Computed values

[PBEsol+DMFT] NiTeO4 (space group P-1): highest long-lived on-site d-electron moment in the paramagnetic (PM) phase = 1.858 Bohr magnetons, maximum short-time (τ = 0) d-shell moment = 1.900 Bohr magnetons
[DFT-HSE06] SnGeTe3 (space group P-31m) (remark: doubtful: it includes the strain energy of another functional's geometry): enthalpy of formation = -0.1 eV per atom
[r²SCAN+rVV10] Ti4FeNi (space group P4/mmm), (110) surface, 8.4 Å film: density of states N(E) averaged over approximately E_F ± 0.2 eV = 1.068 states/eV per atom
[DFT-PBEsol] Bi2CuK5 (space group R-3m): bulk modulus B = 15 GPa
[TASK] Ag2Ni3Co5 (space group P3m1), substitutional Cd on the Ag site (Cd_Ag) (next to 6 Ag, 3 Co and 3 Ni), x_Cd = 25%: density of states N(E) averaged over approximately E_F ± 0.4 eV = 0.784 states/eV per atom, spin polarisation in the vicinity of the Fermi level = -68.68 %, total spin moment per cell = 22.05 Bohr magnetons, highest spin moment of any atom = 1.934 Bohr magnetons
[TASK] half-Heusler RhThSb, (1 1 0) facet, 9.4 Å thick film: ionisation energy = 3.1 eV
[TM] Sn6Mg5Ca, (010) film, ~14 Å thick ({110} of the parent tetragonal lattice): work function φ = 3.8 eV
[DFT-r2SCAN] Sc5Ge3 (space group P63/mcm), substitutional Hf on the Sc site (Hf_Sc) (8-fold site), site fraction 1/20: density of states N(E) averaged over approximately E_F ± 0.4 eV = 0.599 states/eV per atom